Computed values

The reaction O-H* + O-Ti(OtBu)3* → (O)2Ti(OtBu)2* + tBuOH (later ligand exchange; following O-H* + Ti(OtBu)4 → O-Ti(OtBu)3* + tBuOH; the grafted Ti is bonded to one O and one OH of the surface) on hydroxylated TiO2 (anatase) (001), 4.7 terminal OH/nm^2 (slab model with a 1.28 nm² lateral cell) was studied in r2SCAN+rVV10, where its Bader charge of the reacting Ti atom at the transition state equals 2.31 e.